| formula | symmetry | system | method | avg. NN distance r_NN [Å] | shortest W–neighbor distance in the first coordination shell [Å] | longest center-to-vertex distance in the W coordination polyhedron [Å] |
|---|---|---|---|---|---|---|
| W₂MoC₂Si | Amm2 | +2.25% shear deformation between [001] and [010] | PBE | 2.256 | 2.188 | 2.218 |